First-principles data

[r2SCAN ΔSCF on r2SCAN+rVV10 geometries] α-cristobalite SiO2(101) with 4.9 OCH3 per nm², C atom (in C2H5S; bonded to 3 H and C) of reacted EtSH (split into C3H8S (with CH3 from the slab, with no bond to the surface) and H (on O)), coverage 0.61 per nm² (remark: not checked against measurements; other products may be lower): C 1s core-level shift (CLS) with respect to carbon bonded to 3 H and one C in the free ethanethiol molecule = -1.01 eV, initial-state part of the C 1s shift (relative to C bonded to 3 H and C in gaseous EtSH) = -0.22 eV, final-state (screening) part of the C 1s shift (relative to C bonded to 3 H and C in gaseous EtSH) = -0.79 eV
[r2SCAN ΔSCF on r2SCAN+rVV10 geometries] hydroxylated wurtzite ZnO(10-10) with 3.0 on-top OH, 3.0 μ-OH and 3.0 H2O per square nanometre, C atom (in C3H9Si; bonded to 3 H and Si; one of 3 alike) of reacted SiMe3Cl (split into C3H10OSi (with OH from the slab, with no bond to the surface) and Cl (on Zn)), adsorption density 0.75 nm⁻² (remark: not checked against measurements; other products may be lower): ΔE_B(C 1s) relative to C bound to one Si and 3 H in gaseous (CH3)3SiCl = -1.28 eV, initial-state part of the C 1s shift relative to C bonded to 3 H and Si in gaseous SiMe3Cl = -0.32 eV, screening part of the carbon 1s chemical shift, ref. C bound to 3 H and Si in gaseous TMCS = -0.96 eV
[r2SCAN ΔSCF on r2SCAN+rVV10 geometries] hydroxylated monoclinic HfO2(-111), with 2.3 terminal OH and 2.3 bridging OH per nm², C atom (in C3H8AlO2; bonded to H, O and 2 C) of the adsorbed product of the step O-AlMe(OiPr)* + H2O → O-Al(OH)(OiPr)* + CH4 (earlier: AlMe2(OiPr) monomer binds at O-H and loses Me as CH4), coverage 0.76 per nm² (remark: not checked against measurements; the product may have lower forms): C 1s CLS (zero at C attached to H, O and 2 C in gas-phase Me2AlOiPr) = -0.31 eV, initial-state part of the C 1s shift (relative to C bonded to H, O and 2 C in gaseous AlMe2(OiPr)) = 0.74 eV, final-state shift ΔE_f of the C 1s level relative to C bonded to H, O and 2 C in gaseous Me2Al(O-i-Pr) = -1.05 eV
[RPBE ΔSCF on r2SCAN+rVV10 geometries] bare NiSi(010), in the setting Pnma, whose b is the shortest axis, C atom (bonded to 3 H and C; one of 2 alike) of intact adsorbed ZnEt2, coverage 0.44 per nm² (remark: not checked against measurements; the thin slab distorts; the surface is metastable, as it has a lower form; at best metastable, as a reacted form is lower): C 1s core-level shift vs. C bonded to 3 H and C in gaseous DEZ (adsorbate-free surface work function added) = -1.69 eV
[HSE06 ΔSCF on r2SCAN+rVV10 geometries] AlN(0001) surface with three F atoms per four surface Al atoms, C atom (in CH3; bonded to 3 H, and to Al of the surface) of reacted GaMe3 (split into C2H6Ga (on Al and F) and CH3 (on Al)), adsorption density 1.00 nm⁻² (remark: not checked against measurements; the slab has an unscreened polarization field; other products may be lower): C 1s XPS chemical shift vs. gas-phase Ga(CH3)3 (C bonded to 3 H and Ga) = -1.03 eV
[r2SCAN ΔSCF on r2SCAN+rVV10 geometries] pristine Cu(111), C atom (bonded to 3 H and N; one of 4 alike) of intact adsorbed SiMe2(NMe2)2, adsorption density 1.14 nm⁻² (remark: not checked against measurements; the hole is probably overscreened in this small cell): vacuum-referenced C 1s binding-energy shift (work function of the adsorbate-free surface added) vs. gas-phase SiMe2(NMe2)2 (C bonded to 3 H and N) = -0.28 eV
[PBEsol ΔSCF on r2SCAN+rVV10 geometries] Mo(110)-(2×1)-O (θ = 1/2, 3-fold hollow sites), C atom (bonded to 3 H and N; C-N 1.45 Å) of intact adsorbed HfCp(NMe2)3, adsorption density 0.89 nm⁻² (remark: not checked against measurements; at best metastable, as a reacted form is lower; the hole is probably overscreened in this small cell): chemical shift ΔE_b of the C 1s core level, vacuum-referenced by adding the adsorbate-free surface's work function, relative to C bound to 3 H and N in an isolated HfCp(NMe2)3 molecule = -0.48 eV
[HSE06 ΔSCF on r2SCAN+rVV10 geometries] F-terminated amorphous Al2O3 (7.2 F nm⁻²), C atom (bonded to 3 H and N; one of 4 alike) of intact adsorbed SiMe2(NMe2)2, adsorption density 0.90 nm⁻² (remark: not checked against measurements; one small patch, and a learned potential made the glass; the surface is metastable, as it has a lower form): C 1s binding energy shift relative to C bonded to 3 H and one N in gas-phase SiMe2(NMe2)2 = 1.58 eV
[r2SCAN ΔSCF on r2SCAN+rVV10 geometries] clean (-111)-oriented monoclinic ZrO2 surface, C atom (in CF; bonded to F, and to O and Zr of the surface) of reacted CF2 (split into CF (on O and Zr) and F (on Zr)), adsorption density 0.75 nm⁻² (remark: not checked against measurements; other products may be lower; less sure, as electrons probably drifted into a level that the hole pulls down): C 1s BE shift from C with 2 bonded F neighbors in CF2 vapor = -4.82 eV, final-state contribution to the C 1s core-level shift relative to C bonded to 2 F in gas-phase CF2 = -3.25 eV
[HSE06 ΔSCF on r2SCAN+rVV10 geometries] H-terminated Si(100)-(2×1) (one H per dimer atom), C atom (in C5H7CuO2; bonded to 3 H and C; one of 2 alike) of the adsorbed product of the step Si-H* + Cu(acac)2 → Si-Cu(acac)* + Hacac, adsorption density 0.85 nm⁻² (remark: not checked against measurements; the product may have lower forms): C 1s BE shift from C with 4 bonded H neighbors in CH4 vapor = -1.18 eV
[r2SCAN ΔSCF on r2SCAN+rVV10 geometries] pristine Ir(111), C atom (bonded to H and 2 C) of intact adsorbed HfCp(NMe2)3, adsorption density 0.98 nm⁻² (remark: not checked against measurements; partly dissociated, with a bond stretched by over 18%): core-level C 1s binding-energy shift (relative to C bonded to H, 2 C and Hf in gaseous HfCp(NMe2)3, after adding the adsorbate-free surface's work function) = -0.57 eV, initial-state part of the C 1s shift (relative to C bonded to H, 2 C and Hf in gaseous HfCp(NMe2)3, after adding the adsorbate-free surface's work function) = 2.01 eV, final-state (screening) part of the C 1s shift (relative to C bonded to H, 2 C and Hf in gaseous HfCp(NMe2)3, after adding the adsorbate-free surface's work function) = -2.58 eV
[HSE06 ΔSCF] SiO2 on (11-20) 4H-SiC, C atom (bonded to 1 H at 1.10 Å and 3 Si at 1.85 to 1.88 Å; bonded to the added H; 2.2 Å into the 4H-SiC from the interface) at a Si vacancy with added 2 H (charge -2; 2.2 Å into the 4H-SiC from the interface) in a stack (remark: atoms' shifts narrowly missed their lab check; one small model of the interface): C 1s XPS chemical shift from the mean binding energy in the defect-free 4H-SiC interior = -1.10 eV
[PBEsol ΔSCF on r2SCAN+rVV10 geometries] fluorinated anatase TiO2(101), with 5.2 terminal F and 5.2 bridging F per nm², C atom (bonded to 3 H and C; C-C 1.48 Å) of intact adsorbed acetylacetone (enol), adsorption density 0.86 nm⁻² (remark: not checked against measurements; a bond of the surface opens): C 1s core-level shift (CLS) referenced to the C atom bonded to 3 H and one C, 1.49 Å from the adjacent heavy atom, in an isolated acetylacetone molecule = 0.79 eV
[r2SCAN ΔSCF on r2SCAN+rVV10 geometries] pristine β-Si3N4(0001), C atom (in CH3; bonded to 3 H, and to Si of the surface) of reacted Pt(MeCp)Me3 (split into C9H15Pt (on N and Si) and H (on N)), adsorption density 0.67 nm⁻² (remark: not checked against measurements; the surface is metastable, as it has a lower form; other products may be lower): core-level C 1s binding-energy shift (relative to C bonded to 3 H and Pt in gaseous Pt(MeCp)Me3) = 0.71 eV, initial-state part of the C 1s shift (relative to C bonded to 3 H and Pt in gaseous Pt(MeCp)Me3) = 1.62 eV, final-state (screening) part of the C 1s shift (relative to C bonded to 3 H and Pt in gaseous Pt(MeCp)Me3) = -0.91 eV
[HSE06 ΔSCF on r2SCAN+rVV10 geometries] clean, symmetrically dimerized (2×1) diamond(100) surface, C atom (in C4H12NSi; bonded to 3 H and Si; one of 2 alike) of reacted SiMe3(NMe2) (split into C4H12NSi (on C) and CH3 (on C)), adsorption density 0.99 nm⁻² (remark: not checked against measurements; other products may be lower): C 1s BE shift referenced to C attached to 3 H and one Si in TMSDMA vapor = 0.07 eV